Formula, System, Functional, Remark, Energy referenced to the AbA Bc stacking configuration [meV per unit cell]
bilayer of boron phosphide on MoSSe (Se-Mo-S from the bottom) in AbA Ca stacking, "stacking written from the bottom layer up, anion sites capitalized, lattice mismatch fully accommodated by strain", HSE06-D3(BJ) on r2SCAN+rVV10 geometries, "not checked against measurements; sensitive to the layer spacing, which this method didn't relax", 48.33